DFT results

compound & symmetry & method & result \\
\hline
KMn2PdBr8 & P-1 & r²SCAN+U+rVV10 & electron density of states mass 3.4 m_e; effective density of conduction states at 300 K 1.6e+20 per cm³; distance to the next conduction band of its spin 0.16 eV; hole mass 9.2 m_e; hole density of states mass 9.1 m_e; effective density of valence states at 300 K 6.9e+20 per cm³ \\
C$_{11}$H$_{10}$O$_5$ & No. 4 & r²SCAN+rVV10 & electron density of states mass 11 m_e; effective density of conduction states at 300 K 9.7e+20 per cm³; distance to the next conduction band 0.00 eV; hole mass 5.5 m_e; hole density of states mass 7.6 m_e; effective density of valence states at 300 K 5.2e+20 per cm³ \\